Simulation summary

gaseous Sc(OAc)3, name: tris(acetato)scandium by binary-encounter-Bethe (BEB) theory on G0W0 levels//ωB97X-D3(BJ) (remark: not checked against measurements) => electron-impact ionization rate coefficient (Maxwellian electrons, kT = 2 eV) 3e-16 m³/s, electron-impact ionization rate coefficient (Maxwellian electrons, kT = 3 eV) 3.1e-15 m³/s, electron-impact ionization rate coefficient (Maxwellian electrons, kT = 5 eV) 2.5e-14 m³/s, electron-impact ionization rate coefficient (Maxwellian electrons, kT = 10 eV) 1.5e-13 m³/s
gaseous Zr(SH), name: (sulfanyl)zirconium by binary-encounter-Bethe (BEB) theory on Hartree-Fock orbitals with an ωB97M-V threshold (remark: not checked against measurements; a ground state's spin is unsure) => electron-impact ionization rate coefficient (Maxwellian electrons, kT = 2 eV) 2.6e-15 m³/s, electron-impact ionization rate coefficient (Maxwellian electrons, kT = 3 eV) 1.1e-14 m³/s, electron-impact ionization rate coefficient (Maxwellian electrons, kT = 5 eV) 4.2e-14 m³/s
gaseous NiF, name: nickel monofluoride by binary-encounter-Bethe (BEB) theory on Hartree-Fock orbitals with an ωB97M-V threshold (remark: not checked against measurements) => electron-impact ionization rate coefficient (Maxwellian electrons, kT = 2 eV) 8.7e-17 m³/s, electron-impact ionization rate coefficient (Maxwellian electrons, kT = 3 eV) 7.3e-16 m³/s
gaseous TaI, name: tantalum monoiodide by binary-encounter-Bethe (BEB) theory on G0W0 levels//ωB97X-D3(BJ) (remark: not checked against measurements; a ground state's spin is unsure) => electron-impact ionization rate coefficient (Maxwellian electrons, kT = 2 eV) 1.8e-15 m³/s, electron-impact ionization rate coefficient (Maxwellian electrons, kT = 3 eV) 9.3e-15 m³/s, electron-impact ionization rate coefficient (Maxwellian electrons, kT = 5 eV) 4e-14 m³/s, electron-impact ionization rate coefficient (Maxwellian electrons, kT = 10 eV) 1.4e-13 m³/s
gaseous Al(NH2)2, name: diamidoaluminium by binary-encounter-Bethe (BEB) theory on G0W0 levels//ωB97X-D3(BJ) (remark: not checked against measurements) => electron-impact ionization rate coefficient (Maxwellian electrons, kT = 2 eV) 5.8e-16 m³/s, electron-impact ionization rate coefficient (Maxwellian electrons, kT = 3 eV) 3.5e-15 m³/s, electron-impact ionization rate coefficient (Maxwellian electrons, kT = 5 eV) 1.8e-14 m³/s, electron-impact ionization rate coefficient (Maxwellian electrons, kT = 10 eV) 7.5e-14 m³/s
gaseous GeMe3(NiPr2), name: (diisopropylamino)trimethylgermane by binary-encounter-Bethe (BEB) theory on G0W0 levels//ωB97X-D3(BJ) (remark: not checked against measurements) => electron-impact ionization rate coefficient (Maxwellian electrons, kT = 2 eV) 9.4e-16 m³/s, electron-impact ionization rate coefficient (Maxwellian electrons, kT = 3 eV) 7.1e-15 m³/s, electron-impact ionization rate coefficient (Maxwellian electrons, kT = 5 eV) 4.6e-14 m³/s, electron-impact ionization rate coefficient (Maxwellian electrons, kT = 10 eV) 2.4e-13 m³/s
gaseous CoF2Cl, name: chlorodifluorocobalt by binary-encounter-Bethe (BEB) theory on G0W0 levels//ωB97X-D3(BJ) (remark: not checked against measurements) => electron-impact ionization rate coefficient (Maxwellian electrons, kT = 2 eV) 5.7e-17 m³/s, electron-impact ionization rate coefficient (Maxwellian electrons, kT = 3 eV) 7.2e-16 m³/s, electron-impact ionization rate coefficient (Maxwellian electrons, kT = 5 eV) 6.5e-15 m³/s, electron-impact ionization rate coefficient (Maxwellian electrons, kT = 10 eV) 4.3e-14 m³/s
gaseous W(O)Et4, name: tetraethyloxotungsten by binary-encounter-Bethe (BEB) theory on Hartree-Fock orbitals with an ωB97M-V threshold (remark: not checked against measurements) => electron-impact ionization rate coefficient (Maxwellian electrons, kT = 2 eV) 5.8e-16 m³/s, electron-impact ionization rate coefficient (Maxwellian electrons, kT = 3 eV) 4.7e-15 m³/s, electron-impact ionization rate coefficient (Maxwellian electrons, kT = 5 eV) 3.3e-14 m³/s, electron-impact ionization rate coefficient (Maxwellian electrons, kT = 10 eV) 1.8e-13 m³/s
gaseous NbF5(AsH3), name: (arsine)pentafluoroniobium by binary-encounter-Bethe (BEB) theory on G0W0 levels//ωB97X-D3(BJ) (remark: not checked against measurements) => electron-impact ionization rate coefficient (Maxwellian electrons, kT = 2 eV) 8.4e-17 m³/s, electron-impact ionization rate coefficient (Maxwellian electrons, kT = 3 eV) 1.1e-15 m³/s, electron-impact ionization rate coefficient (Maxwellian electrons, kT = 5 eV) 1e-14 m³/s, electron-impact ionization rate coefficient (Maxwellian electrons, kT = 10 eV) 7.2e-14 m³/s
gaseous SiCl(NMe2), name: chloro(dimethylamido)silicon by binary-encounter-Bethe (BEB) theory on G0W0 levels//ωB97X-D3(BJ) (remark: not checked against measurements) => electron-impact ionization rate coefficient (Maxwellian electrons, kT = 2 eV) 4.9e-16 m³/s, electron-impact ionization rate coefficient (Maxwellian electrons, kT = 3 eV) 3.7e-15 m³/s, electron-impact ionization rate coefficient (Maxwellian electrons, kT = 5 eV) 2.3e-14 m³/s, electron-impact ionization rate coefficient (Maxwellian electrons, kT = 10 eV) 1.1e-13 m³/s
gaseous CdF2, name: cadmium difluoride by binary-encounter-Bethe (BEB) theory on G0W0 levels//ωB97X-D3(BJ) (remark: not checked against measurements) => electron-impact ionization rate coefficient (Maxwellian electrons, kT = 2 eV) 3.8e-17 m³/s, electron-impact ionization rate coefficient (Maxwellian electrons, kT = 3 eV) 5e-16 m³/s, electron-impact ionization rate coefficient (Maxwellian electrons, kT = 5 eV) 4.7e-15 m³/s, electron-impact ionization rate coefficient (Maxwellian electrons, kT = 10 eV) 3.3e-14 m³/s
gaseous WH2, name: tungsten dihydride by binary-encounter-Bethe (BEB) theory on G0W0 levels//ωB97X-D3(BJ) (remark: not checked against measurements) => electron-impact ionization rate coefficient (Maxwellian electrons, kT = 2 eV) 7.1e-16 m³/s, electron-impact ionization rate coefficient (Maxwellian electrons, kT = 3 eV) 4.2e-15 m³/s, electron-impact ionization rate coefficient (Maxwellian electrons, kT = 5 eV) 2e-14 m³/s, electron-impact ionization rate coefficient (Maxwellian electrons, kT = 10 eV) 7.9e-14 m³/s
gaseous NbH5, name: niobium pentahydride by binary-encounter-Bethe (BEB) theory on G0W0 levels//ωB97X-D3(BJ) (remark: not checked against measurements) => electron-impact ionization rate coefficient (Maxwellian electrons, kT = 2 eV) 2.4e-16 m³/s, electron-impact ionization rate coefficient (Maxwellian electrons, kT = 3 eV) 2.1e-15 m³/s, electron-impact ionization rate coefficient (Maxwellian electrons, kT = 5 eV) 1.4e-14 m³/s, electron-impact ionization rate coefficient (Maxwellian electrons, kT = 10 eV) 6.6e-14 m³/s
gaseous HfCl(OMe)3, name: chlorotrimethoxohafnium by binary-encounter-Bethe (BEB) theory on Hartree-Fock orbitals with an ωB97M-V threshold (remark: not checked against measurements) => electron-impact ionization rate coefficient (Maxwellian electrons, kT = 2 eV) 2.6e-16 m³/s, electron-impact ionization rate coefficient (Maxwellian electrons, kT = 3 eV) 2.6e-15 m³/s, electron-impact ionization rate coefficient (Maxwellian electrons, kT = 5 eV) 2e-14 m³/s
gaseous AlMe2(iPr), name: isopropyldimethylaluminium by binary-encounter-Bethe (BEB) theory on G0W0 levels//ωB97X-D3(BJ) (remark: not checked against measurements) => electron-impact ionization rate coefficient (Maxwellian electrons, kT = 2 eV) 4.9e-16 m³/s, electron-impact ionization rate coefficient (Maxwellian electrons, kT = 3 eV) 4.1e-15 m³/s, electron-impact ionization rate coefficient (Maxwellian electrons, kT = 5 eV) 2.7e-14 m³/s, electron-impact ionization rate coefficient (Maxwellian electrons, kT = 10 eV) 1.4e-13 m³/s
gaseous Pt(OH)(hfac), name: (hexafluoroacetylacetonato)(hydroxo)platinum by binary-encounter-Bethe (BEB) theory on Hartree-Fock orbitals with an ωB97M-V threshold (remark: not checked against measurements) => electron-impact ionization rate coefficient (Maxwellian electrons, kT = 2 eV) 2.5e-16 m³/s, electron-impact ionization rate coefficient (Maxwellian electrons, kT = 3 eV) 2.2e-15 m³/s, electron-impact ionization rate coefficient (Maxwellian electrons, kT = 5 eV) 1.6e-14 m³/s, electron-impact ionization rate coefficient (Maxwellian electrons, kT = 10 eV) 1e-13 m³/s